Calculated properties

Formula; Symmetry; System; Method; Remark; Result
sublimation 1/2 Sn2(NEt2)2(Me)4Cl2(s) → SnC6ClH16N(g); -; molecular crystal, space group C2/c, 4 formula units per primitive cell; PBE0-D4//rev-vdW-DF2; the same calculation in rev-vdW-DF2 missed its lab check on differences between like compounds; "magnitude of the static lattice energy (vibrations neglected) 97.7 kJ mol⁻¹; ΔH_subl at 298 K (est., static energy less 2RT) 92.7 kJ mol⁻¹"
CH₂CO on the (110) surface of molybdenum; -; -; rev-vdW-DF2; -; "d_min(C–Mo), adsorbate C to surface Mo 2.11 Å; d_min(O–Mo), adsorbate O to surface Mo 2.10 Å; longest carbon-hydrogen bond length in the adsorbate 1.10 Å; C-C bond length of the adsorbed species 1.41 Å; r(C–O) within the adsorbate 1.40 Å"
gas-phase dissociation CFCl2Br⁺ (in loosely held pieces) → CFClBr + Cl⁺; -; -; ωB97M-V//ωB97X-D3(BJ); not checked against measurements; 0 K dissociation energy 5.87 eV
amorphous HfO₂ with 6.7 OH/nm²; -; "reaction HfCl4 → HfCl3* + Cl* at a full inhibitor layer of 2,2,6,6-tetramethyl-3,5-heptanedione (enol) (bound by Hthd + OH* → C11H19O2* + H2O; 1.7 per nm²), 1.19 nm² cell"; optB88-vdW//r2SCAN+rVV10; "not checked against measurements; in the adsorbed product the ligand only bridges to the surface; one patch of a glass that a learned potential made"; ΔE, separated reactants → adsorbed products -0.88 eV
w-ZnO; -; stress-free, uniform polarization reversal through the layered hexagonal structure; DFT-r2SCAN; -; spontaneous polarisation along c, taken as half the switched charge 84.9 μC/cm2
CH₃C(C)CHC(C)CH₃(a) → CH₃C(C)CH(a) + CH₃CC(a) on oxygen-precovered ruthenium (0001) at 9.8 O nm⁻²; -; 1.02 nm² cell; rev-vdW-DF2; "this method missed its lab check on clean surfaces' barriers; the barrier may be too high, as the path starts above the reactants' lowest state"; "forward activation barrier from the adsorbed reactant 2.58 eV; Ea,rev (from separately adsorbed products) 1.46 eV; ΔΔE_TS (covered − clean, each vs. gas phase) 2.53 eV"
Σ5 (001) twist grain boundary in CsCl-type NiAl; -; -; DFT-r2SCAN; not checked against measurements; work of separation (W_sep) 3.83 J/m^2
P-4m2 Si₃Ge with 3.8×10²⁰ Ga atoms/cm³ occupying 1.04% of the Si positions; -; ordered alloy, periodic array of neutral dopants, site beside 2 Si and 2 Ge, at the undoped r2SCAN lattice, site symmetry mm2, no spin-orbit coupling; DFT-r2SCAN; "not checked against measurements; another form is close in energy, and other methods may prefer it"; free holes per dopant 1
reaction IrO(MeCp)* → Ir(MeCp)* + O* on Ir(111); -; -; optB88-vdW//rev-vdW-DF2; the same calculation in rev-vdW-DF2 missed its lab check; forward activation barrier from the adsorbed reactant 0.43 eV
wurtzite GaN; P63mc; Rh on Ga's site, net spin 2 μB at charge 0 and 3 μB at charge -1; HSE06 + one-dimensional multiphonon theory; "from an extrapolated curve; other routes probably dominate; depends on where the coupling is taken; such values missed their lab check badly, and real capture can be far faster"; "direct NMP hole capture cross section, 300 K, charge state -1 1.8e-21 cm²; direct NMP hole capture cross section, 150 K, charge state -1 4.9e-22 cm²; direct NMP hole capture cross section, 450 K, charge state -1 1.1e-20 cm²; hole capture coefficient Cp at 300 K by direct multiphonon capture, initial charge state -1 1.8e-14 cm³/s; Ea of the hole-capture cross-section σp(T) around 300 K (initial charge state q = -1) 0.09 eV"
diamond cubic Si; -; substitutional Sb impurity adjacent to a C interstitial, charge +1; DFT-r2SCAN; "such values missed their lab check; one k-point can split like atoms by about 0.3 eV; the frozen core may make Si's shifts 10 to 20% too large"; "initial-state Si 2p BE shift vs. pristine bulk (one atom, 1.2 Å from defect center) 0.67 eV; initial-state Si 2p BE shift vs. pristine bulk (one atom, 2.1 Å from defect center) 0.81 eV; Si 2p core-electron binding energy shift ΔCEBE referenced to defect-free bulk (initial-state model, mean of 2 atoms at a distance of 3.0 Å from the defect centre) 0.12 eV; Si 2p core-electron binding energy shift ΔCEBE referenced to defect-free bulk (initial-state model, mean of 2 atoms at a distance of 3.5 Å from the defect centre) 0.23 eV; Si 2p core-electron binding energy shift ΔCEBE referenced to defect-free bulk (initial-state model, mean of 2 atoms at a distance of 3.6 Å from the defect centre) 0.62 eV; initial-state Si 2p BE shift vs. pristine bulk (one atom, 3.7 Å from defect center) 0.31 eV"
bilayer of MoSSe (S-Mo-Se from the bottom) on WSe2 in AbA AbA stacking; -; sites lettered from the bottom, anions in capitals, strained to a common lattice; DFT (LDA); not checked against measurements; "energy relative to AbA BcB stacking 80.39 meV per unit cell; interlayer spacing d (between the facing atomic planes) 3.710 Å; potential step (top vacuum minus bottom vacuum) 627.6 mV"
non-crystalline In–Ga–Zn oxide with [In]:[Ga]:[Zn] = 2:2:1; -; O atom (bonded to 3 Ga at 1.91 to 1.97 Å), defect-free, quenched sample 5; r2SCAN with semicore states; "such values missed their lab check; a learned potential made the glass"; C_Q (e²qQ/h) of ¹⁷O 4.84 MHz
the gas-phase ligand exchange WH2Cp2 + SiH2Cl2 → WHCp2Cl + SiH3Cl; -; -; ωB97M-V//ωB97X-D3(BJ); not checked against measurements; activation enthalpy ΔH‡ at 298 K for the singlet pathway from isolated reactants 140.9 kJ mol⁻¹
the gas-phase insertion MoOCl3 + SiH2 → MoO(SiH2Cl)Cl2; -; -; ωB97X-D3(BJ); -; "net atomic charge of Mo in the product from Hirshfeld population analysis 0.64 e; net atomic charge of Si in the product from Hirshfeld population analysis 0.20 e"
α-AlF₃ (011̄2) surface with one additional AlF₃ unit on it; -; ligand transfer F* + BBr3 → Br* + BFBr2, which hands Br to the added Al atom (originally bonded to 5 F), 1.92 nm² cell; HSE06-D3(BJ)//r2SCAN+rVV10; "r2SCAN+rVV10 missed its lab check on barriers; the barrier may be largely the molecule's release from another site"; "activation energy from the adsorbed state 0.87 eV; ETS relative to the separated reactants 0.13 eV; barrier for the reverse step, starting from the adsorbed products 1.18 eV; highest overall barrier between any state and a later state, with the desorption step counted 0.87 eV"
amorphous Si3N4 with 4.3 NH2 and 4.3 NH per nm²; -; "reaction N-H* + MoOF4 → N-MoOF3* + HF at a full inhibitor layer of acetic acid (bound by AcOH + NH2* → C2H3O2* + NH3; 4.3 per nm²), 1.16 nm² cell"; r2SCAN+rVV10; "not checked against measurements; a structure isn't fully relaxed; from a constrained structure, not a true saddle; its edge-sharing tetrahedra may be unusually reactive; one patch of a glass that a learned potential made; the slab has a lower form"; "apparent activation energy relative to the separated reactants 0.03 eV; activation barrier from the adsorbed state 1.30 eV; ΔETS, inhibited minus uninhibited surface, each at its best site 0.70 eV"
α-quartz SiO₂; -; Si-site Al adjacent to Si-site B, charge -1, C1 symmetry, local vibrational mode: the only one, in a phonon gap; PBEsol at r2SCAN's lattice; "its lab check passed, but had no case like this; may lie within the host's longitudinal optical band"; mode frequency (harmonic) 854 cm^-1
bare Pnma-NiSi(010) (shortest cell edge along b); -; "O atom (in C5CrO5; bonded to C, and to Si of the surface) of reacted Cr(CO)6 (split into C5CrO5 (on Ni and Si) and CO (on Ni)), coverage 0.89 per nm²"; PBEsol ΔSCF on r2SCAN+rVV10 geometries; "not checked against measurements; the thin slab distorts; the surface is metastable, as it has a lower form; other products may be lower"; chemical shift of the oxygen 1s binding energy relative to oxygen bonded to carbon in Cr(CO)₆ vapour, corrected by adding the work function of the adsorbate-free surface -1.89 eV
lone Mo adatom on the Al-alloyed Cu(100) surface, with Al in 25% of top-layer sites; -; -; transition-state theory on RPBE with r2SCAN+rVV10's prefactor; "not checked against measurements; the added element's arrangement is assumed; the prefactor is assumed, and may be tenfold off"; "rate constant kex(25 °C) per path for exchange with a surface atom 55000 s⁻¹; rate constant kex(100 °C) per path for exchange with a surface atom 2e+06 s⁻¹; rate constant kex(250 °C) per path for exchange with a surface atom 1.1e+08 s⁻¹; rate constant kex(400 °C) per path for exchange with a surface atom 1.1e+09 s⁻¹"
amorphous Ga2O3; -; "Ga atom (bonded to 4 O; 3.61 Å from the defect) at an O vacancy holding one H (charge -1; as H on metal; the missing O was bonded to 3 Ga; nearest metals Ga at 1.8 Å, Ga at 1.9 Å, Ga at 2.4 Å, Ga at 3.3 Å and Ga at 3.6 Å)"; LAK on r2SCAN geometries; "such values missed their lab check; a learned potential made the glass; metals trap two of the electrons, and in HSE06 such forms are almost never as stable as charge +1"; C_Q(⁷¹Ga) -21.5 MHz
PdAl; P2₁3; (201) facet, outer planes as cut: Pd/Pd/Pd/Pd at depths of 0.0/0.2/0.6/0.8 Å; RPBE//rev-vdW-DF2; not checked against measurements; surface energy σ (at mid-range chemical potentials) 1.64 J/m^2
fluorine incorporated at one Si lattice site 5.6 Å beneath the ZrSi₂(021) surface (Si-terminated); -; axes c < a < b; r2SCAN+rVV10 on rescaled rev-vdW-DF2 geometries; the same calculation in rev-vdW-DF2 missed its lab check on pure metals; E_f(F_Si) vs. HF(g) − 0.5 H₂(g) and solid Si 1.03 eV
MoO(HCl)(NH₂)Cl adsorbed on the Mo/N-terminated (001) surface of β-Mo₂N; -; -; rev-vdW-DF2; some starts fell apart, so it may be short-lived; "shortest adsorbate-surface Mo-Mo bond length 2.66 Å; d_min(Cl–Mo), adsorbate Cl to surface Mo 2.51 Å; d_min(N–Mo), adsorbate N to surface Mo 2.12 Å; d_min(O–Mo), adsorbate O to surface Mo 2.03 Å; longest molybdenum-chlorine bond length in the adsorbate 2.80 Å; r(Cl–H) within the adsorbate 1.30 Å"